Calculated properties

PET-OMat-S+D3(BJ) (machine-learned potential) run on orthorhombic ordered In0.25Ga0.75N [No. 38], -1.5% biaxial strain in the (010) plane finished: energy relative to the unstrained structure = 5.775 meV atom⁻¹, mean biaxial stress (tension positive) = -5.032 GPa
DFT-PBEsol run on tetragonal TaRuCoAl [No. 99] finished: bulk modulus K = 225 GPa
MACE-MPA-0 (machine-learned potential) run on orthorhombic ordered Si0.5Ge0.5 [No. 62], +3% uniaxial strain along [010] finished: cell volume per atom = 22 Å^3/atom
DFT (LDA) run on gamma-molybdenum monocarbide [No. 187], +0.75% shear strain between [1-100] and [11-20] finished: density of states within about 0.2 eV of the Fermi energy = 0.214 states/eV per atom, average Fermi velocity = 5.602 10⁵ m/s
DFT-PBE run on InAlCdO4 [R3m], on the lattice of InAlZnO4 finished: mean distance to the closest neighbouring atom = 1.944 angstrom, mean bond length between the Cd site and its 4 nearest neighbours = 2.103 angstrom
DFT-PBEsol run on B1 carborundum finished: density of states within about 0.2 eV of the Fermi energy = 0.138 states/eV per atom, average Fermi velocity = 5.172 10⁵ m/s
HSE03 run on Cu4ClI3 [Cm] finished: computed lowest direct bandgap = 2.095 eV
DFT-PBEsol run on rhombohedral HgGaAlO4 [No. 160], +4.5% shear strain between [11-20] and [0001] (remark: doubtful: the cells may differ in a second way, such as a distortion that only some of them made, so their differences needn't come from the stated change) finished: energy relative to the unstrained structure = 1.384 meV atom⁻¹, shear stress σ_s = 1.637 GPa
MACE-MPA-0 (machine-learned potential) run on monoclinic CdGaS2Cl [No. 10] finished: formation energy = -0.6 eV/atom
DFT-PBE run on V4AlC3 MAX phase [P63/mmc], +4.5% biaxial strain in the (0001) plane finished: out-of-plane strain normal to (0001) = -2.742 %
DFT-PBEsol run on tetragonal BaFe2HfO6 [No. 123] (remark: doubtful) finished: mean bond length between the Hf site and its 12 nearest neighbours = 2.486 angstrom
DFT-PBE run on Cd2SnO4 [Fd-3m] finished: formation energy = -1.2 eV/atom
rev-vdW-DF2 run on rhombohedral BiSbSe3 [No. 160] finished: formation energy = -0.3 eV/atom
rev-vdW-DF2 run on TlI-type silver(I) chloride [No. 63] finished: ρ_calc = 5.920 g/cc, mean distance to the closest neighbouring atom = 2.732 angstrom, lattice constant a = 3.737 angstrom, b-axis length = 10.98 angstrom, unit-cell edge length c = 3.919 angstrom, mean bond length between the Ag site and its 5 nearest neighbours = 2.761 angstrom [measured: AgCl (face centered cubic, Fm-3m): density 5.56 g/cm³]
HSE06@PBE run on Cd3SSe2 [Cm], -1.5% uniaxial strain along [001] finished: computed bandgap energy = 1.6 eV
DFT (LDA) run on wurtzite AlP [P63mc], -1.2% biaxial strain in the (11-20) plane finished: cell volume per atom = 20 Å^3/atom
DFT-PBE run on Sr2ZrRuO6 [C2/m], -0.8% uniaxial strain along [001] finished: distance from oxygen to the furthest atom in its first coordination sphere = 2.090 angstrom, average lateral strain = 0.267 %
DFT-r2SCAN run on tetragonal Co4Hf4Ge7 [No. 139], +1% biaxial strain in the (001) plane (remark: doubtful: the average over energy may be far from the value at the Fermi level itself, and can even change the other way) finished: density of states within about 0.4 eV of the Fermi energy = 0.518 states/eV per atom
LDA (VWN) run on rhombohedral NbReS2Se2 [No. 160], +2% biaxial strain in the (0001) plane (remark: doubtful: the average over energy may be far from the value at the Fermi level itself, and can even change the other way) finished: density of states within about 0.2 eV of the Fermi energy = 0.656 states/eV per atom
DFT (LDA) run on monoclinic TiNbVSi6 [No. 3] finished: density of states within about 0.2 eV of the Fermi energy = 0.298 states/eV per atom
DFT-PBEsol run on orthorhombic ZrSnGe2O8 [No. 65] finished: isotropic aggregate V_S = 4.151 km s⁻¹, θ_D from the mean sound velocity = 620.3 K
WC run on rhombohedral ZnSnS2 [No. 166] (remark: doubtful) finished: density of states within about 0.2 eV of the Fermi energy = 0.074 states/eV per atom
PBE+D3(BJ) run on trigonal TaMo2ReS8 [No. 156] finished: ρ_calc = 6.438 g/cc, mean distance to the closest neighbouring atom = 2.413 angstrom, lattice constant a = 3.201 angstrom, unit-cell edge length c = 23.71 angstrom, mean bond length between the Ta site and its 6 nearest neighbours = 2.445 angstrom
DFT-PBE run on tetragonal CaVSi [No. 129] (remark: doubtful: it includes the strain energy of another functional's geometry) finished: formation energy = -0.3 eV/atom